DFT results

formula	case	theory	remark	result
fluorine interstitial in the subsurface region of Ti(0001)	F coverage of 1.9 atoms/nm², most favorable site at most 2.15 Å beneath the surface	rev-vdW-DF2	magnetic, but relaxed without spin	height of the fluorine atom over the uppermost atoms of the pristine surface -0.95 Å; distance from the fluorine atom to its nearest titanium neighbor 2.14 Å; Bader charge on F -0.93 e
fluorine interstitial in the subsurface region of Cu(100)	1.7 × 10¹⁴ F atoms/cm², most stable position in the 2.15–4.3 Å depth range	rev-vdW-DF2	-	height of the fluorine atom over the uppermost atoms of the pristine surface -3.00 Å; distance from the fluorine atom to its nearest copper neighbor 1.99 Å; Bader charge on F -0.76 e